First-principles data

[DFT (PBEsol)] trigonal Mg2BeCd3Te6 in No. 156: bulk modulus = 41 GPa
[hybrid DFT (HSE06)] HfMoGe in Pnma, +1.5% uniaxial strain along [010]: density of states within about 0.4 eV of the Fermi level = 0.319 states/eV per atom, energy relative to the unstrained cell = 1.611 meV/atom, uniaxial stress, positive in tension = 2.109 GPa
[r2SCAN+D3(BJ)] monoclinic LaSc2H3At6 in No. 8: hole mass (harmonic mean over directions) = 1.019 m_e
[EAM (force field)] CoPtNi4 in P2/m: highest zone-centre vibration of the computed cell = 303.9 cm⁻¹
[DD-RSH-CAM] CdTe in R3m: theoretical band gap = 1.82 eV; vs expt.: CdTe (phase not stated): band gap = 1.44 eV (298 K, one of two polymorphs)
[hybrid DFT (HSE06)] tetragonal InSc in No. 123: density of states within about 0.2 eV of the Fermi level = 0.545 states/eV per atom
[DFT (PBEsol)] tetragonal Ag2Rh3Zn in No. 123, using the Ag2Cu3Zn cell parameters: lowest optical phonon at the zone centre (negative if imaginary) = 98.00 cm⁻¹
[PET-OMAD-S (machine-learned potential)] orthorhombic ordered Ba0.5Ca0.5Cu2Si2N in No. 65 (remark: doubtful: the cell and its end members may not have kept one structure): energy of mixing from CaCu2Si2N and BaCu2Si2N in the I4/mmm structure = 22.08 meV/atom
[DFT (PBEsol)] ZrCr2Mn in F-43m, on the lattice of TiCr2Mn: net moment = 0.00 μB/atom
[optB86b-vdW] SrPdMnGe2 in F222: net moment = 0.61 μB/atom
[DFT (PBEsol)] CsGaSe2 in C2/c: static permittivity = 9.3
[LDA+SOC] RbCuC2 in P4/mmm: lowest optical phonon at the zone centre (negative if imaginary) = 39.94 cm⁻¹